Relaxed structures from a DFT study of As on Si's site next to S on O's site in SiO2 (P3221)

They can include metastable forms and reference structures, such as a clean host or a free molecule. Learned potentials proposed many of the starting structures, and made any amorphous part.

A periodic cell (AsO95SSi47, charge +1), relaxed in HSE06:
144
Lattice="-12.4556 4.3147 0 -2.4911 -12.9442 0 7.4733 4.3147 10.9336" pbc="T T T"
Si -6.16 -10.706 0.003
Si -13.632 -6.388 -0.001
Si -8.672 -6.367 0.011
Si -3.661 -6.379 0.037
Si -8.695 2.23 0.077
O -4.685 -1.705 0.619
O -4.742 -10.416 0.707
O -12.211 -6.116 0.704
O -7.24 -6.106 0.691
O -9.705 -1.814 0.706
O -12.183 2.509 0.702
O -7.221 2.482 0.671
O -2.253 -6.114 0.778
O -2.25 -11.148 1.114
O -9.728 -6.86 1.13
O -4.747 -6.838 1.133
O -12.198 -2.487 1.133
O -2.229 -2.482 1.092
O -7.162 -2.434 1.057
O -4.737 1.789 1.122
O -9.698 1.892 1.287
Si -3.671 -10.88 1.823
Si -11.152 -6.571 1.825
Si -6.179 -6.565 1.812
Si -8.582 -2.257 1.774
Si -3.667 -2.207 1.768
Si -6.165 2.053 1.817
Si -1.159 -6.588 1.858
Si -11.171 2.107 1.884
O -8.952 -3.702 2.413
O -4.21 -3.572 2.435
O -6.654 -7.929 2.521
O -6.649 0.694 2.536
O -1.658 0.703 2.536
O -1.605 -7.959 2.574
O -11.674 -7.889 2.584
O 0.801 -3.587 2.58
O -3.529 -9.719 2.935
O -10.977 -5.36 2.892
O -6.07 -5.385 2.907
O -8.489 -1.144 2.944
O -3.541 -1.084 2.917
O -6.054 3.231 2.914
O -1.006 -5.458 3.018
O 1.345 -1.043 2.99
Si -9.945 -4.309 3.512
Si -7.609 -8.611 3.624
Si -5.123 -4.266 3.568
Si -2.613 0.018 3.64
Si -2.59 -8.636 3.661
Si -0.159 -4.267 3.662
Si -7.576 -0.01 3.65
Si -10.119 4.335 3.686
O -10.816 -2.986 4.013
O -8.542 -7.47 4.289
O -3.521 -7.502 4.329
O -6.048 -3.175 4.309
O -8.539 1.077 4.349
O -3.557 1.13 4.321
O -1.098 -3.204 4.394
O 1.399 1.099 4.419
O -4.17 -4.963 4.665
O -1.699 -9.332 4.813
O -9.176 -4.945 4.77
O -6.651 -0.68 4.793
O -1.705 -0.681 4.78
O -9.169 3.602 4.76
O -4.21 3.642 4.765
O 0.823 -4.884 4.87
As 1.43 -6.356 5.392
Si -8.678 -6.347 5.434
Si -3.721 -6.316 5.394
Si -6.128 -2.048 5.457
Si -1.203 -2.024 5.505
Si -8.672 2.241 5.461
Si 1.255 2.245 5.534
Si -3.708 2.271 5.451
O -2.301 -5.974 6.116
O -4.697 -1.815 6.147
O -9.516 -1.692 6.051
O -7.267 -6.086 6.155
O 0.24 -1.777 6.175
O -7.255 2.519 6.171
O -2.289 2.531 6.172
O 2.678 2.479 6.256
O -4.77 -6.774 6.525
O -7.26 6.111 6.527
O 2.716 -2.551 6.574
O -7.152 -2.543 6.617
O -4.767 1.781 6.561
S 0.313 -7.526 6.732
O -2.23 -2.498 6.651
O 0.184 1.815 6.654
Si -6.19 -6.559 7.26
Si -8.566 -2.258 7.306
Si -3.681 -2.277 7.314
Si 1.305 -2.259 7.289
Si -1.269 2.026 7.313
Si 3.808 2.009 7.307
Si -6.177 2.062 7.281
Si -1.466 -6.495 7.366
O 3.268 -7.911 7.93
O -2.094 -7.8 8.022
O -4.163 -3.659 7.989
O 0.806 -3.634 7.979
O -1.754 0.633 7.959
O 3.378 0.626 7.999
O -6.659 0.701 7.995
O -4.149 5.006 7.957
O -6.063 -5.42 8.392
O 3.944 -5.415 8.41
O -1.12 -5.349 8.402
O 1.463 -1.125 8.422
O -6.021 3.216 8.396
O 3.987 3.156 8.433
O -3.612 -1.142 8.458
O -1.196 3.128 8.495
Si 2.412 -8.644 9.106
Si -5.101 -4.348 9.11
Si -0.12 -4.295 9.12
Si -7.566 0.006 9.126
Si -2.657 -0.028 9.123
Si 2.417 -0.029 9.118
Si -5.07 4.314 9.092
Si -0.306 4.269 9.187
O 1.471 -7.566 9.839
O -6.021 -3.242 9.831
O -1.053 -3.203 9.826
O -3.568 1.094 9.828
O 1.497 1.111 9.784
O -6.002 5.42 9.802
O 3.957 -3.224 9.857
O -1.235 5.263 10.031
O 0.855 3.637 10.104
O -4.169 -5.084 10.203
O 0.807 -5.053 10.192
O -6.627 -0.712 10.215
O -1.703 -0.697 10.239
O -4.134 3.625 10.213
O 5.899 3.641 10.183
O 3.337 -0.706 10.254
Si -3.663 2.264 10.931
Si 1.37 2.305 10.856
Si 6.328 2.266 10.911

A periodic cell (AsO95SSi47, net moment 1 μB), relaxed in HSE06:
144
Lattice="-12.4556 4.3147 0 -2.4911 -12.9442 0 7.4733 4.3147 10.9336" pbc="T T T"
Si -6.147 -10.67 0.017
Si -8.67 -6.388 0.029
Si -6.145 -2.11 0.01
Si -8.622 2.239 0.06
O -4.663 -10.426 0.607
O -7.253 -6.128 0.743
O -2.237 -6.142 0.674
O -4.715 -1.858 0.7
O -9.652 -1.795 0.702
O -12.249 2.502 0.682
O -7.201 2.489 0.766
O -9.764 -6.816 1.136
O -4.745 -6.8 1.109
O -12.171 -5.664 1.056
O -7.192 -2.583 1.142
O -2.242 -2.641 1.079
O -12.153 -2.439 1.111
O -9.733 1.812 1.144
O -2.142 -11.062 1.235
O -4.668 1.92 1.222
Si -3.641 -10.813 1.794
Si -6.156 -6.554 1.843
Si -1.144 -6.576 1.78
Si -8.604 -2.253 1.84
Si -3.635 -2.294 1.816
Si -11.178 2.067 1.808
Si -6.119 2.117 1.896
Si -11.1 -6.48 1.971
O -1.519 -8 2.431
O -11.704 -7.875 2.511
O 0.796 -3.612 2.514
O -1.653 0.783 2.508
O -6.607 -7.911 2.585
O -9.119 -3.584 2.586
O -4.126 -3.607 2.606
O -6.543 0.744 2.621
O -3.576 -9.618 2.875
O -6.034 -5.378 2.937
O -1.077 -5.423 2.913
O -8.439 -1.064 2.916
O -3.462 -1.08 2.863
O 1.4 -1.079 2.913
O -6.069 3.318 2.974
O -10.804 -5.508 3.212
Si -2.525 -8.592 3.536
Si -0.153 -4.307 3.616
Si -2.572 0.039 3.6
Si -10.121 4.333 3.629
Si -7.572 -8.575 3.695
Si -5.116 -4.286 3.682
Si -7.535 0.032 3.673
Si -9.956 -4.267 3.78
O -3.333 -7.33 4.103
O -1.091 -3.2 4.32
O -8.51 1.123 4.344
O -3.543 1.089 4.343
O -8.447 -7.434 4.424
O -10.944 -3.184 4.438
O -6.067 -3.175 4.352
O 1.383 1.094 4.354
O -1.705 -9.316 4.72
O 0.771 -4.991 4.743
O -1.612 -0.65 4.695
O -9.169 3.63 4.731
O -6.644 -0.665 4.821
O -4.188 3.598 4.789
O -4.258 -4.997 4.851
O -8.967 -4.872 4.901
Si -3.715 -6.425 5.364
Si -1.194 -2.023 5.419
Si 1.267 2.272 5.445
Si 1.235 -6.326 5.507
Si -6.256 -2.068 5.509
Si -3.709 2.226 5.478
Si -8.682 2.276 5.459
Si -8.609 -6.297 5.562
O -4.868 -7.255 6.131
O 2.698 2.524 6.134
O 0.218 -1.793 6.155
O -7.278 2.548 6.206
O -2.304 2.486 6.217
O -2.45 -6.143 6.313
O 2.573 -5.976 6.325
O -4.879 -1.876 6.318
O -7.223 -6.089 6.354
O 0.088 -6.826 6.519
O -7.435 -2.534 6.496
O -2.304 -2.427 6.51
O 2.694 -2.527 6.554
O -4.802 1.739 6.56
O 0.211 1.838 6.581
O -7.264 6.184 6.598
Si -6.051 -6.86 7.142
Si -1.279 -6.587 7.326
Si -8.776 -2.255 7.336
Si -3.68 -2.262 7.316
Si 1.277 -2.27 7.272
Si -6.211 2.009 7.291
Si -1.205 2.054 7.311
Si 3.742 2.062 7.269
O 3.283 0.669 7.938
O -4.169 4.786 7.86
O -1.678 -7.968 8.048
O 3.112 -7.937 7.982
O 0.764 -3.625 7.973
O -6.721 0.631 7.953
O -1.641 0.665 8.002
O -3.96 -3.664 8.051
O -5.373 -5.904 8.228
O -1.085 -5.431 8.434
O -3.547 -1.103 8.434
O 1.432 -1.131 8.404
O -1.075 3.198 8.444
O 3.783 3.191 8.42
O 3.93 -5.488 8.511
O -6.044 3.099 8.473
Si -4.911 -4.569 8.975
Si 2.245 -8.67 9.131
Si -0.132 -4.327 9.116
Si -7.616 -0.006 9.135
Si -2.581 -0.011 9.123
Si 2.378 -0.02 9.084
Si -5.072 4.233 9.077
Si -0.115 4.277 9.164
S -6.742 -3.671 9.384
O -5.967 5.398 9.74
O 3.885 -3.205 9.793
O -3.5 1.109 9.823
O 1.439 1.072 9.802
O 1.343 -7.581 9.902
O -1.059 -3.242 9.862
O -1.025 5.38 9.898
O 0.845 -5.018 10.197
O -1.653 -0.712 10.236
O 3.337 -0.685 10.199
O 5.677 3.527 10.208
O -4.084 3.635 10.201
O -4.073 -5.003 10.285
O -6.643 -0.543 10.329
O 0.826 3.572 10.264
Si 3.799 -2.051 10.918
As -5.963 -2.031 10.931
Si 6.272 2.195 10.892
Si -3.605 2.28 10.926

A periodic cell (AsO95SSi47, charge -1), relaxed in HSE06:
144
Lattice="-12.4556 4.3147 0 -2.4911 -12.9442 0 7.4733 4.3147 10.9336" pbc="T T T"
Si -6.172 -10.692 0
Si -6.22 -2.039 0.012
Si -1.16 -1.999 0.022
Si -8.54 -6.442 0.086
O -11.609 -6.708 0.383
O -2.228 -6.206 0.493
O -7.028 -6.163 0.595
O -4.787 -10.424 0.748
O -9.742 -1.774 0.724
O -4.795 -1.783 0.713
O -7.283 2.583 0.672
O -12.225 2.562 0.786
O -12.231 -2.53 1.076
O -7.27 -2.549 1.123
O -2.282 -2.411 1.104
O -9.733 1.769 1.074
O -4.809 1.796 1.058
O -4.622 -6.857 1.171
S -1.8 -11.432 1.384
O -9.305 -6.913 1.426
Si -1.232 -6.571 1.712
Si -10.899 -6.804 1.778
Si -6.076 -6.608 1.822
Si -8.688 -2.271 1.838
Si -3.709 -2.233 1.816
Si -11.116 2.058 1.841
Si -6.215 2.09 1.778
Si -3.73 -10.839 1.886
O -1.726 -7.881 2.502
O -9.207 -3.623 2.53
O -4.148 -3.627 2.492
O -11.601 0.668 2.497
O -6.726 0.734 2.48
O -6.579 -7.952 2.558
O -1.836 0.787 2.612
O -11.383 -8.072 2.666
O -11.052 -5.504 2.758
O -1.147 -5.333 2.75
O -6.002 -5.429 2.927
O -6.009 3.218 2.909
O -3.682 -9.622 2.957
O 1.557 -1.166 3.004
O -8.512 -1.126 2.957
O -3.613 -1.114 2.973
Si -10.187 -4.411 3.545
Si -0.152 -4.341 3.543
Si -7.547 -8.659 3.644
Si -2.629 -8.61 3.627
Si -5.07 -4.315 3.623
Si -7.574 -0.007 3.633
Si -2.69 -0.011 3.7
Si -9.96 4.267 3.698
O -11.236 -3.386 4.225
O -6.003 -3.215 4.336
O -1.02 -3.213 4.292
O -8.476 -7.568 4.368
O -3.51 -7.514 4.411
O -8.526 1.04 4.397
O 1.553 1.045 4.415
O -3.661 0.989 4.499
O 0.71 -5.154 4.631
O -1.671 -9.375 4.679
O -9.259 -5.08 4.689
O -4.118 -4.986 4.737
O -6.555 -0.679 4.688
O -1.666 -0.708 4.731
O -4.171 3.543 4.779
O -9.093 3.569 4.867
Si 1.199 -6.521 5.322
Si -8.696 -6.389 5.435
Si -1.149 -2.065 5.418
Si -6.131 -2.042 5.441
Si -3.684 -6.341 5.492
Si -8.653 2.182 5.529
Si 1.324 2.249 5.451
Si -3.722 2.203 5.554
O -9.765 -2.036 5.878
O 0.264 -1.779 6.133
O -2.279 -6.086 6.232
O -7.302 -6.042 6.165
O -4.723 -1.822 6.193
O -7.236 2.401 6.247
O -2.277 2.435 6.228
O 2.708 2.582 6.21
O 0.205 -6.883 6.54
O -2.207 -2.548 6.524
O -7.26 -2.447 6.51
O -7.268 6.063 6.544
O -4.806 -6.773 6.563
O 2.704 -2.574 6.616
O 0.235 1.8 6.559
O -4.751 1.796 6.725
Si -8.731 -2.167 7.107
Si -1.186 -6.596 7.298
Si -6.219 -6.476 7.284
Si -3.612 -2.301 7.268
Si 1.291 -2.233 7.294
Si -1.166 2.017 7.32
Si 3.804 2.095 7.288
Si -6.189 2.033 7.411
O 3.652 -5.071 7.872
O -4.01 -3.712 7.927
O -1.663 -7.968 7.994
O 3.335 -7.746 8.027
O 0.738 -3.562 8.005
O -4.196 5.107 8.014
O -1.561 0.652 8.083
O 3.312 0.767 8.054
O -6.653 0.717 8.208
O -6.075 -5.284 8.348
O 4.034 3.283 8.348
O -1.01 -5.465 8.428
O -3.435 -1.146 8.383
O 1.442 -1.045 8.375
O -1.051 3.204 8.409
O -6.08 3.292 8.415
Si 4.521 -4.266 8.983
Si -5.081 -4.202 9.048
Si 2.45 -8.558 9.092
Si -0.117 -4.327 9.131
Si 2.342 0.057 9.128
Si -5.092 4.346 9.12
Si -0.134 4.324 9.113
Si -2.52 -0.078 9.167
O -5.939 -2.926 9.488
O 3.648 -3.028 9.59
O 1.445 -7.551 9.843
O -3.47 1.033 9.849
O 1.371 1.163 9.785
O -1.063 5.461 9.764
O -1.076 -3.289 9.895
O -5.996 5.417 9.908
O 4.902 -5.264 10.134
O -4.279 -5.002 10.2
O 0.875 -5.008 10.2
O -4.122 3.573 10.151
O 5.892 3.655 10.17
O -1.63 -0.782 10.317
O 3.222 -0.598 10.315
O 0.76 3.656 10.278
As -5.812 -1.567 10.674
Si 3.741 -2.033 10.853
Si -3.662 2.23 10.911
Si -1.229 6.612 10.887

A periodic cell (AsO95SSi47, charge +1), relaxed in DD-r2SCAN (41.7% exact exchange):
144
Lattice="-12.2604 4.2471 0 -2.4521 -12.7414 0 7.3562 4.2471 10.7833" pbc="T T T"
Si -6.044 -10.519 0.009
Si -13.407 -6.264 -0.001
Si -3.589 -6.253 0.042
Si -8.52 -6.248 0.013
Si -8.547 2.229 0.078
O -7.074 -6.013 0.643
O -4.563 -1.681 0.576
O -7.061 2.446 0.621
O -4.616 -10.249 0.668
O -11.969 -6.027 0.651
O -2.165 -6.016 0.731
O -9.498 -1.791 0.658
O -11.937 2.453 0.664
O -2.163 -10.983 1.14
O -2.147 -2.455 1.127
O -6.994 -2.41 1.092
O -4.615 1.761 1.147
O -9.526 -6.75 1.157
O -4.62 -6.738 1.161
O -11.954 -2.46 1.152
O -9.49 1.858 1.311
Si -3.599 -2.2 1.747
Si -3.595 -10.738 1.803
Si -10.965 -6.492 1.801
Si -6.066 -6.49 1.789
Si -1.12 -6.513 1.832
Si -8.428 -2.25 1.755
Si -6.057 2 1.79
Si -10.971 2.041 1.864
O -6.572 -7.852 2.446
O -8.832 -3.686 2.358
O -4.169 -3.559 2.369
O -1.599 -7.88 2.503
O -11.511 -7.808 2.516
O 0.789 -3.585 2.514
O -6.569 0.643 2.461
O -1.654 0.642 2.462
O -3.491 -9.617 2.942
O -10.836 -5.309 2.887
O -6 -5.346 2.907
O -8.377 -1.167 2.939
O -3.516 -1.11 2.915
O -5.99 3.142 2.911
O -1.002 -5.417 3.012
O 1.304 -1.075 2.988
Si -9.816 -4.246 3.471
Si -5.073 -4.203 3.521
Si -7.515 -8.48 3.575
Si -2.569 -8.506 3.615
Si -0.166 -4.214 3.615
Si -7.48 -0.011 3.6
Si -2.596 0.01 3.591
Si -9.986 4.263 3.64
O -10.658 -2.916 3.944
O -3.488 -7.352 4.233
O -8.425 -7.318 4.199
O -5.984 -3.091 4.218
O -3.518 1.145 4.231
O -1.085 -3.127 4.305
O -8.43 1.091 4.261
O 1.346 1.117 4.323
O -4.128 -4.846 4.641
O -9.056 -4.838 4.742
O -1.694 -0.64 4.746
O -9.047 3.582 4.74
O -4.161 3.619 4.732
O -1.682 -9.144 4.788
O 0.805 -4.793 4.829
O -6.557 -0.629 4.757
Si -3.65 -6.199 5.322
As 1.427 -6.245 5.322
Si -8.524 -6.23 5.365
Si -6.015 -1.994 5.381
Si -1.165 -1.978 5.43
Si -8.523 2.223 5.393
Si -3.63 2.255 5.378
Si 1.253 2.228 5.462
O -7.1 -5.983 6.036
O -2.218 -5.886 6.002
O -4.572 -1.789 6.023
O -9.327 -1.684 5.954
O 0.283 -1.745 6.064
O 2.692 2.423 6.13
O -7.093 2.477 6.054
O -2.201 2.495 6.055
O -4.647 -6.672 6.477
O 2.72 -2.52 6.527
O -4.64 1.751 6.51
O -7.085 6 6.484
O -6.99 -2.495 6.562
O -2.147 -2.472 6.591
O 0.231 1.79 6.608
S 0.363 -7.409 6.671
Si -6.078 -6.478 7.165
Si -3.606 -2.267 7.209
Si -8.411 -2.246 7.217
Si 1.297 -2.25 7.197
Si 3.772 1.946 7.212
Si -6.063 2.002 7.184
Si -1.233 1.973 7.217
Si -1.437 -6.426 7.262
O -9.03 -3.585 7.809
O -4.116 -3.644 7.843
O 0.764 -3.623 7.833
O -1.739 0.583 7.815
O -4.108 4.887 7.815
O -2.077 -7.734 7.867
O -6.568 0.642 7.852
O 3.309 0.57 7.867
O -5.987 -5.377 8.321
O 3.859 -5.364 8.334
O -1.137 -5.315 8.333
O -5.947 3.12 8.323
O -3.571 -1.165 8.368
O 1.419 -1.152 8.353
O -1.205 3.04 8.418
O 3.917 3.068 8.352
Si 2.367 -8.517 8.992
Si -5.049 -4.271 8.987
Si -0.147 -4.235 8.997
Si -7.473 0.011 9.005
Si -2.634 -0.032 8.994
Si 2.352 -0.028 9.003
Si -5.012 4.241 8.972
Si -0.335 4.205 9.063
O -5.962 -3.138 9.643
O 1.446 1.138 9.609
O -5.933 5.362 9.641
O 1.435 -7.42 9.681
O -1.063 -3.121 9.66
O 3.87 -3.119 9.678
O -3.533 1.109 9.655
O -1.25 5.245 9.84
O 0.802 3.622 10.022
O -4.133 -4.938 10.121
O 0.779 -4.938 10.087
O -6.554 -0.65 10.129
O -1.692 -0.65 10.132
O -4.081 3.604 10.109
O 5.795 3.613 10.095
O 3.255 -0.646 10.168
Si 1.359 2.291 10.712
Si -3.585 2.243 10.78
Si 6.248 2.239 10.774

A periodic cell (AsO95SSi47, net moment 1 μB), relaxed in DD-r2SCAN (41.7% exact exchange):
144
Lattice="-12.2604 4.2471 0 -2.4521 -12.7414 0 7.3562 4.2471 10.7833" pbc="T T T"
Si -6.034 -10.488 0.013
Si -8.522 -6.266 0.025
As -13.195 -6.228 0.004
Si -8.469 2.222 0.053
O -4.543 -10.28 0.563
O -2.155 -6.038 0.629
O -9.463 -1.785 0.638
O -4.595 -1.843 0.647
O -12.012 2.439 0.618
O -7.088 -6.029 0.682
O -7.036 2.459 0.709
O -11.93 -5.548 1.017
O -4.623 -6.708 1.121
O -2.159 -2.613 1.092
O -7.037 -2.547 1.15
O -11.923 -2.412 1.137
O -9.561 -6.706 1.161
O -9.531 1.781 1.162
O -4.548 1.877 1.233
O -2.051 -10.851 1.26
Si -3.563 -10.671 1.768
Si -6.047 -6.481 1.807
Si -1.117 -6.495 1.759
Si -8.465 -2.253 1.8
Si -3.564 -2.288 1.786
Si -10.991 2.008 1.773
Si -6.008 2.05 1.86
Si -10.913 -6.388 1.951
O -1.534 -7.91 2.373
O -11.551 -7.773 2.434
O -1.618 0.713 2.435
O -6.539 -7.836 2.496
O -9 -3.586 2.5
O -4.078 -3.602 2.534
O 0.77 -3.596 2.451
O -6.474 0.674 2.521
O -3.559 -9.512 2.871
O -1.084 -5.375 2.907
O -5.962 -5.346 2.93
O -8.351 -1.099 2.902
O -3.429 -1.101 2.851
O 1.343 -1.091 2.886
O -5.995 3.203 2.972
O -10.665 -5.456 3.216
Si -2.531 -8.458 3.492
Si -2.555 0.041 3.542
Si -7.488 -8.444 3.634
Si -5.061 -4.229 3.628
Si -0.182 -4.234 3.567
Si -7.456 0.022 3.604
Si -9.999 4.271 3.567
Si -9.828 -4.199 3.724
O -3.336 -7.189 4.01
O -5.996 -3.092 4.243
O -1.109 -3.1 4.209
O -8.41 1.142 4.225
O -3.51 1.134 4.215
O -8.36 -7.281 4.301
O -10.801 -3.088 4.322
O 1.321 1.117 4.251
O -1.72 -9.127 4.698
O 0.713 -4.867 4.73
O -1.64 -0.597 4.688
O -9.059 3.61 4.687
O -4.218 -4.89 4.821
O -6.575 -0.619 4.773
O -4.144 3.602 4.763
O -8.847 -4.754 4.861
Si -3.63 -6.3 5.293
Si -1.176 -1.973 5.347
Si 1.232 -6.202 5.428
Si -6.144 -2.016 5.419
Si -3.641 2.22 5.387
Si -8.544 2.255 5.366
Si 1.244 2.256 5.37
Si -8.468 -6.185 5.468
O 0.253 -1.768 6.026
O 2.688 2.482 6.008
O -4.697 -7.137 6.141
O -7.128 2.497 6.071
O -2.226 2.45 6.085
O -7.058 -6.025 6.196
O -2.315 -6.026 6.15
O 2.602 -5.877 6.171
O -4.745 -1.833 6.164
O -7.259 -2.507 6.444
O 0.167 -6.732 6.494
O 2.688 -2.501 6.483
O -2.217 -2.42 6.471
O -4.687 1.701 6.483
O 0.245 1.794 6.529
O -7.114 6.081 6.531
Si -5.952 -6.793 7.054
Si -1.233 -6.511 7.221
Si -3.62 -2.269 7.208
Si 1.263 -2.267 7.162
Si -8.623 -2.243 7.225
Si -6.106 1.942 7.174
Si -1.186 1.99 7.206
Si 3.687 2.002 7.157
O -4.14 4.644 7.705
O 3.031 -7.847 7.825
O 0.723 -3.619 7.82
O -6.631 0.565 7.795
O -1.665 0.604 7.844
O 3.207 0.611 7.784
O -1.694 -7.89 7.877
O -3.971 -3.677 7.871
O -5.403 -5.86 8.212
O 1.384 -1.164 8.315
O 3.691 3.099 8.323
O -1.091 -5.4 8.366
O 3.831 -5.432 8.414
O -3.522 -1.159 8.363
O -5.984 2.995 8.377
O -1.09 3.093 8.366
Si -4.891 -4.512 8.869
Si 2.314 -0.032 8.949
Si -5.03 4.146 8.94
Si 2.177 -8.54 8.993
Si -0.155 -4.267 8.993
Si -7.51 -0.022 8.998
Si -2.581 -0.027 8.993
Si -0.139 4.198 9.028
S -6.685 -3.575 9.291
O 3.825 -3.134 9.628
O -3.493 1.107 9.647
O 1.389 1.078 9.625
O -5.911 5.33 9.555
O 1.294 -7.427 9.722
O -1.072 -3.159 9.688
O -1.025 5.323 9.726
O 0.819 -4.897 10.096
O -1.652 -0.661 10.126
O 3.265 -0.648 10.082
O 0.804 3.546 10.141
O 5.555 3.49 10.089
O -4.056 3.599 10.084
O -4.029 -4.893 10.162
O -6.534 -0.53 10.186
Si 6.181 2.165 10.727
Si 3.759 -2.006 10.762
Si -3.549 2.248 10.769
Si 1.322 2.181 10.782

A periodic cell (AsO95SSi47, charge -1), relaxed in DD-r2SCAN (41.7% exact exchange):
144
Lattice="-12.2604 4.2471 0 -2.4521 -12.7414 0 7.3562 4.2471 10.7833" pbc="T T T"
Si -6.074 -10.489 0.014
Si -6.094 -1.972 0.024
Si -1.131 -1.938 0.035
Si -8.403 -6.307 0.089
O -11.393 -6.577 0.361
O -2.154 -6.104 0.468
O -6.891 -6.066 0.573
O -7.12 2.56 0.64
O -4.681 -10.247 0.724
O -9.536 -1.726 0.69
O -4.661 -1.731 0.686
O -11.976 2.514 0.736
O -11.992 -2.469 1.107
O -9.522 1.738 1.117
O -4.693 1.758 1.093
O -4.515 -6.744 1.19
O -7.101 -2.499 1.15
O -2.19 -2.379 1.15
S -1.732 -11.252 1.358
O -9.133 -6.81 1.424
Si -1.199 -6.484 1.699
Si -10.719 -6.722 1.756
Si -5.974 -6.523 1.806
Si -8.532 -2.25 1.82
Si -3.629 -2.215 1.81
Si -10.924 2.003 1.826
Si -6.108 2.041 1.768
Si -3.658 -10.693 1.86
O -1.717 -7.798 2.44
O -4.106 -3.607 2.428
O -11.439 0.618 2.437
O -6.649 0.687 2.42
O -6.49 -7.866 2.504
O -9.081 -3.603 2.455
O -1.81 0.717 2.529
O -11.217 -8.003 2.591
O -10.896 -5.465 2.764
O -1.159 -5.284 2.766
O -5.934 -5.377 2.929
O -5.935 3.13 2.924
O -3.629 -9.527 2.967
O 1.505 -1.181 3.007
O -8.397 -1.149 2.969
O -3.567 -1.142 2.994
Si -10.05 -4.34 3.498
Si -0.174 -4.267 3.51
Si -7.45 -8.517 3.612
Si -2.605 -8.475 3.589
Si -5.015 -4.245 3.581
Si -7.48 -0.004 3.597
Si -2.657 -0.007 3.658
Si -9.822 4.199 3.654
O -11.086 -3.292 4.133
O -1.024 -3.111 4.207
O -8.371 -7.405 4.285
O -3.484 -7.361 4.324
O -5.929 -3.121 4.251
O -8.422 1.062 4.32
O 1.518 1.067 4.333
O -3.612 1.034 4.395
O 0.681 -5.028 4.623
O -1.648 -9.178 4.665
O -9.133 -4.952 4.666
O -4.07 -4.865 4.712
O -6.465 -0.62 4.673
O -1.647 -0.642 4.725
O -4.122 3.543 4.773
O -8.962 3.557 4.843
Si 1.199 -6.399 5.254
Si -8.533 -6.251 5.371
Si -3.601 -6.214 5.425
Si -6.013 -1.984 5.378
Si -1.103 -2.001 5.357
Si 1.337 2.243 5.39
Si -8.49 2.178 5.465
Si -3.637 2.199 5.488
O -9.559 -2.011 5.751
O -7.115 -5.927 6.033
O 0.329 -1.751 6.018
O -2.172 -5.988 6.099
O -4.592 -1.794 6.084
O -7.05 2.372 6.114
O -2.18 2.404 6.111
O 2.741 2.549 6.093
O 0.269 -6.78 6.5
O -4.663 -6.645 6.539
O -2.106 -2.498 6.49
O -7.098 -2.401 6.47
O 0.301 1.786 6.526
O -7.076 5.998 6.525
O 2.734 -2.515 6.593
O -4.612 1.761 6.678
Si -8.583 -2.165 7.009
Si -1.14 -6.507 7.203
Si -6.096 -6.364 7.194
Si -3.526 -2.276 7.185
Si 1.298 -2.212 7.21
Si -1.118 1.975 7.23
Si 3.773 2.046 7.208
Si -6.064 1.985 7.309
O 3.545 -5.041 7.811
O -3.945 -3.681 7.811
O -1.654 -7.871 7.857
O 3.267 -7.692 7.875
O 0.724 -3.542 7.872
O -1.538 0.61 7.947
O 3.25 0.708 7.905
O -4.145 5.02 7.881
O -6.576 0.675 8.057
O -6.008 -5.194 8.271
O -3.394 -1.147 8.312
O 1.387 -1.054 8.311
O -1.053 3.127 8.342
O -5.992 3.213 8.332
O 3.934 3.188 8.312
O -1.011 -5.406 8.351
Si 4.424 -4.205 8.864
Si -5.012 -4.114 8.941
Si 2.381 -8.417 8.984
Si -0.142 -4.243 9.013
Si 2.293 0.059 9.011
Si -5.036 4.301 8.999
Si -0.147 4.265 8.998
Si -2.494 -0.057 9.053
O -5.818 -2.805 9.339
O 3.576 -2.964 9.459
O 1.354 1.193 9.634
O -1.062 5.417 9.61
O 1.401 -7.359 9.662
O -1.09 -3.171 9.716
O -3.426 1.084 9.679
O -5.943 5.391 9.728
O 4.835 -5.159 10.025
O -4.241 -4.889 10.111
O 0.817 -4.868 10.129
O -4.079 3.586 10.065
O 5.764 3.659 10.103
O -1.616 -0.705 10.229
O 3.169 -0.559 10.202
O 0.744 3.648 10.177
As -5.698 -1.489 10.536
Si 3.697 -1.984 10.716
Si -3.587 2.24 10.771
Si -1.194 6.533 10.754
